Calculated properties

## α-cristobalite SiO2(101) with 4.9 single silanols per nm², etch step (*O)3Si(NH2) + HF(g) + H2O(g) → (*O)2SiF(NH2) + *OH + H2O(g) (HF breaking the Si-O back bond, with H2O as the proton's relay), 1.63 nm² cell
HSE06-D3(BJ)//r²SCAN+rVV10 with a CCSD(T) cluster correction results
remark: not checked against measurements; a proton is already shared or passed in the adsorbed state; other bonds change too
co-adsorption energy of the two reactant molecules (negative if bound): -1.41 eV